Tl<sub>4</sub>CdSb<sub>4</sub>Te [R3m] / DFT (r2SCAN) / theoretical energy gap: 0.00 eV